DFT results

AlN, In_Al defect, direction-averaged, at a neutral defect density of 1e20 cm^-3 | r²SCAN + T-matrix and Boltzmann transport (remark: this method missed its lab check) | lattice thermal conductivity at 300 K (with only the defect's mass change) 144 W/(m K) | lattice thermal conductivity at 300 K (with only the defect's force-constant change) 254 W/(m K)
3C-SiC, Nb_Si defect, [defect] = 1×10²⁰ cm⁻³, q = +1, ignoring scattering from mobile carriers | r²SCAN + T-matrix and Boltzmann transport (remark: this method missed its lab check on dopants that give free carriers; the defect's scattering is probably a little low; may not be converged in the phonon mesh) | lattice thermal conductivity at 300 K (with only the defect's force-constant change) 316 W/(m K)
MgO, F_O defect, [defect] = 1×10²⁰ cm⁻³, q = +1, ignoring scattering from mobile carriers | PBEsol (partly with r²SCAN force constants) + T-matrix and Boltzmann transport (remark: the same calculation in r2SCAN missed its lab check on dopants that give free carriers; the defect's scattering is probably a little low) | lattice thermal conductivity at 300 K (with only the defect's force-constant change) 49.4 W/(m K)
AlAs, O_i defect, neutral point defects, number density 1·10²⁰ cm⁻³ | PBEsol (partly with r²SCAN force constants) + T-matrix and Boltzmann transport (remark: the same calculation in r2SCAN missed its lab check; from a small supercell, whose images affect the defect strongly; rough, as an atom is too loosely held to be harmonic) | lattice thermal conductivity at 300 K (free paths limited by boundaries to 20 nm) 6.48 W/(m K) | lattice thermal conductivity at 300 K (free paths limited by boundaries to 100 nm) 13.7 W/(m K) | lattice thermal conductivity at 300 K (free paths limited by boundaries to 1000 nm) 25.8 W/(m K)
c-BN, Al_i defect, [defect] = 1×10²⁰ cm⁻³, q = +3, ignoring scattering from mobile carriers | r²SCAN + T-matrix and Boltzmann transport (remark: this method missed its lab check on dopants that give free carriers; the defect's scattering is probably a little low) | lattice thermal conductivity at 300 K (free paths limited by boundaries to 20 nm) 43.8 W/(m K) | lattice thermal conductivity at 300 K (free paths limited by boundaries to 100 nm) 86.5 W/(m K) | lattice thermal conductivity at 300 K (free paths limited by boundaries to 1000 nm) 152 W/(m K)
beta-Si3N4 [#176], Ga_Si defect, [defect] = 1×10²⁰ cm⁻³, q = -1, ignoring scattering from mobile carriers | PBEsol (partly with r²SCAN force constants) + T-matrix and Boltzmann transport (remark: the same calculation in r2SCAN missed its lab check on dopants that give free carriers; the defect's scattering is probably a little low; this method makes the pure crystal's conductivity far too high) | lattice thermal conductivity at 300 K (perpendicular to c) 61.4 W/(m K) | lattice thermal conductivity at 300 K (along c) 112 W/(m K)
diamond (C), Te_C defect, charge state -1, 1 unpaired electron, off-center Te, free-carrier scattering neglected | r²SCAN + T-matrix and Boltzmann transport (remark: this method missed its lab check on dopants that give free carriers; leaves out scattering by the defect's spin or reorientation) | lattice thermal conductivity at 300 K (1e17 defects/cm³) 2300 W/(m K) | lattice thermal conductivity at 300 K (1e18 defects/cm³) 2030 W/(m K) | lattice thermal conductivity at 300 K (1e19 defects/cm³) 1140 W/(m K) | lattice thermal conductivity at 300 K (1e20 defects/cm³) 323 W/(m K)
ZnInGaO4 [R3m], Er on Ga's site, ordered model, neutral, 1e20 defects/cm³ | r²SCAN + T-matrix and Boltzmann transport (remark: this method missed its lab check; the real, disordered material conducts heat much less well) | lattice thermal conductivity at 300 K (perpendicular to c) 21.7 W/(m K) | lattice thermal conductivity at 300 K (along c) 17.2 W/(m K)
GaN, S_N defect, direction-averaged, q = +1, n_def = 1e20 cm⁻³, carrier-phonon scattering not included | r²SCAN + T-matrix and Boltzmann transport (remark: this method missed its lab check on dopants that give free carriers) | lattice thermal conductivity at 300 K (with only the defect's mass change) 231 W/(m K)
β-Ga2O3 [#12], Ge_Ga defect, tetrahedral Ga position, defect charge +1, defect conc. 1E20/cm³, carrier–phonon scattering omitted, directional avg. | r²SCAN + T-matrix and Boltzmann transport (remark: this method missed its lab check on dopants that give free carriers; the defect's scattering is probably a little low) | lattice thermal conductivity at 300 K (with only the defect's force-constant change) 18.1 W/(m K)
zinc-blende BP, Si_P defect, -1 charge state, excluding phonon scattering by free carriers | r²SCAN + T-matrix and Boltzmann transport (remark: this method missed its lab check on dopants that give free carriers; the change in the bonds probably reaches beyond the atoms calculated) | lattice thermal conductivity at 300 K (1e17 defects/cm³) 473 W/(m K) | lattice thermal conductivity at 300 K (1e18 defects/cm³) 472 W/(m K) | lattice thermal conductivity at 300 K (1e19 defects/cm³) 470 W/(m K) | lattice thermal conductivity at 300 K (1e20 defects/cm³) 445 W/(m K) | lattice thermal conductivity at 300 K (1e21 defects/cm³) 335 W/(m K)
Si, Co_Si defect, 1 × 10²⁰ cm⁻³ neutral defects, each with 1 unpaired spin | HSE06 (partly with r²SCAN force constants) + T-matrix and Boltzmann transport (remark: the same calculation in r2SCAN missed its lab check; leaves out scattering by the defect's spin or reorientation; rough, as its electronic state depends on the k-points) | lattice thermal conductivity at 300 K (free paths limited by boundaries to 20 nm) 11.9 W/(m K) | lattice thermal conductivity at 300 K (free paths limited by boundaries to 100 nm) 20.2 W/(m K) | lattice thermal conductivity at 300 K (free paths limited by boundaries to 1000 nm) 26.9 W/(m K)